Calculated properties

| Compound | Space group | Method | Bulk modulus [GPa] | experiment |
|---|---|---|---|---|
| Ag<sub>5</sub>InSn | P2<sub>1</sub>/m, #11 | r²SCAN | 87 | - |
| ErAgTe<sub>2</sub> | P-42<sub>1</sub>m, #113 | r2SCAN+rVV10 | 50 | - |
| scandium monocarbide | I4/mmm, #139 | r²SCAN | 118 | - |
| Tl<sub>2</sub>BiSbTe<sub>4</sub> | P2/m, #10 | r2SCAN+rVV10 | 35 | - |
| Lu<sub>2</sub>SnO<sub>5</sub> | Cmcm, #63 | r2SCAN+rVV10 | 160 | - |
| Lu<sub>2</sub>Cu<sub>2</sub>In | P4/mbm, #127 | r²SCAN | 86 | - |
| Ta<sub>4</sub>Ga<sub>2</sub>C | Pbam, #55 | r²SCAN | 201 | - |
| Dy<sub>5</sub>Ni<sub>2</sub>In<sub>4</sub> | Pbam, #55 | r2SCAN+rVV10 | 76 | - |
| MnNiAl2 | P4/mmm | r²SCAN | 112 | - |
| ErCrO4 | I41/a | r2SCAN+U | 166 | - |
| tricalcium tungstate | R-3, #148 | r2SCAN+rVV10 | 122 | - |
| Cu<sub>3</sub>TaTe<sub>2</sub>S<sub>2</sub> | Cmm2, #35 | r2SCAN+rVV10 | 43 | - |
| FeAl<sub>2</sub>Se<sub>4</sub> | P-3m1, #164 | r2SCAN+rVV10 | 38 | - |
| TcRu<sub>3</sub> | P6<sub>3</sub>/mmc, #194 | r²SCAN | 338 | - |
| rock salt titanium carbide | Fm-3m, #225 | r2SCAN+rVV10 | 267 | bulk modulus = 242 GPa (rock-salt) |
| ZnInAsS | R3m, #160 | r²SCAN | 62 | - |
| Cu<sub>2</sub>ZnGeTe<sub>4</sub> | I-42m, #121 | GGA-PBEsol | 56 | - |
| Y<sub>4</sub>HgTe<sub>3</sub> | Cmmm, #65 | r2SCAN+rVV10 | 62 | - |
| Sr<sub>5</sub>Al<sub>6</sub>O<sub>14</sub> | Cmc2<sub>1</sub>, #36 | r²SCAN | 99 | - |
| anti-ThCr2Si2-type Er<sub>2</sub>BiO<sub>2</sub> | I4/mmm, #139 | r²SCAN | 81 | - |
| Mn<sub>2</sub>TaSe<sub>6</sub> | C2/m, #12 | r²SCAN | 43 | - |
| La<sub>2</sub>Pt<sub>2</sub>O<sub>7</sub> | Fd-3m, #227 | r²SCAN | 187 | - |
| Li<sub>2</sub>CoF<sub>4</sub> | Imma, #74 | r2SCAN+U | 66 | - |
| Y3ScS6 | R3 | r²SCAN | 78 | - |
| HfNbC<sub>2</sub> | I4<sub>1</sub>/amd, #141 | r²SCAN | 280 | - |
| β-NaFeO2-type lithium indium diselenide | - | r²SCAN | 33 | - |
| scandium oxyorthosilicate | P2<sub>1</sub>/c, #14 | r²SCAN | 125 | - |
| MnF3 | C2/c | r2SCAN+U | 26 | - |
| Sr<sub>2</sub>Zr<sub>7</sub>O<sub>16</sub> | R-3, #148 | r²SCAN | 187 | - |
| AgZn<sub>5</sub> | P-62m, #189 | r2SCAN+rVV10 | 107 | - |
| Al<sub>2</sub>CTe | I-42d, #122 | r2SCAN+rVV10 | 98 | - |
| YAuSi | P6<sub>3</sub>/mmc, #194 | r²SCAN | 107 | - |